Simulation summary

hybrid DFT (HSE06) predicts that the Al–F complex (Al_Ga–F_i) in ZnGaInO4 (space group P2/m, #10) (Ga and Zn ordered in rows, charge +2, spin 3/2, about C1 symmetry, nucleus: Zn with 4 O at 1.94 to 2.00 Å, 4.23 Å from the atom with the most spin) (remark: the isotropic part lacks core polarization) has a ⁶⁷Zn HFC tensor eigenvalue of least magnitude of -6.89 MHz, a zinc-67 hyperfine interaction along the principal axis of intermediate coupling strength of -7.90 MHz and a zinc-67 hyperfine interaction along the principal axis of strongest coupling of -8.36 MHz.
hybrid DFT (HSE06) gives the N–vacancy complex (N_O–V_O) in wurtzite ZnO (space group P6_3mc, #186) (charge 0, spin 1/2, about Cs symmetry, nucleus: Zn with 3 O at 1.94 to 1.95 Å, with the most spin, mean of 2 alike) (remark: this charge is never the stable one; the isotropic part lacks core polarization) a ⁶⁷Zn HFC tensor eigenvalue of least magnitude of 99.4 MHz, a zinc-67 hyperfine interaction along the principal axis of intermediate coupling strength of 99.6 MHz and a zinc-67 hyperfine interaction along the principal axis of strongest coupling of 119 MHz.
hybrid DFT (HSE06) predicts that Zn on Si's site in 4H-SiC (space group P63mc) (4H polytype, charge -1, spin 1/2, on the hexagonal site of Si, about Cs symmetry, nucleus: Zn with 4 C at 2.00 to 2.17 Å, part of the defect, 2.17 Å from the atom with the most spin) (remark: the isotropic part lacks core polarization) has a ⁶⁷Zn HFC tensor eigenvalue of least magnitude of -15.1 MHz, a zinc-67 hyperfine interaction along the principal axis of intermediate coupling strength of -46.5 MHz and a zinc-67 hyperfine interaction along the principal axis of strongest coupling of -49.2 MHz.
hybrid DFT (HSE06) gives a substitutional Zn atom (Zn_Si) in diamond cubic Si (space group Fd-3m, #227) (charge -1, spin 1/2, about Cs symmetry, nucleus: Zn with 4 Si at 2.35 to 2.50 Å, part of the defect, 2.5 Å from the atom with the most spin) (remark: the isotropic part lacks core polarization) a ⁶⁷Zn HFC tensor eigenvalue of least magnitude of 5.48 MHz, a zinc-67 hyperfine interaction along the principal axis of intermediate coupling strength of -25.9 MHz and a zinc-67 hyperfine interaction along the principal axis of strongest coupling of -26.6 MHz.